Simulation summary

Ga2TeSe in No. 2, substitutional cadmium on the gallium site (site 3 of 4), substitution level 1/16 / LDA (remark: doubtful) / net spin moment of the cell: 0.000 μB / largest spin moment on one atom: 0.000 μB
Co4AgSe8 in No. 119, neutral silver-on-cobalt antisite, 26-atom supercell, elemental reference states / HSE06 (remark: doubtful: it includes the strain energy of another functional's geometry) / formation energy: 1.77 eV
MgCdSSe(11-20) in No. 156, 8.3-Å-thick slab / HSE12 / theoretical band gap: 3.61 eV
Sc3Pd2Al4 in No. 174 / HSE06 / density of states within about 0.4 eV of the Fermi level: 0.292 states/eV per atom
HgGeSe(100) in No. 11, 7.9-Å-thick slab / PBEsol / theoretical smallest direct gap: 0.869 eV
Ni2Cu in No. 141 / r2SCAN / lattice constant a: 3.503 Å / lattice constant c: 21.08 Å / density: 9.290 g/cm³ / mean distance to the nearest neighbour: 2.462 Å / shortest distance between two atoms: 2.456 Å
CoNi2Zn(10-10) in No. 166, 3.6-Å-thick slab / HSE06 (remark: doubtful: it includes the strain energy of another functional's geometry) / surface energy: 1.38 J/m2
Rb2MgMnF6 in No. 225, substitutional gold on the magnesium site, substitution level 1/4 / HSEsol / theoretical widest gap near the Fermi level: 2.749 eV / theoretical gap between filled and empty levels: 0.000 eV / net spin moment of the cell: 19 μB / largest spin moment on one atom: 4.473 μB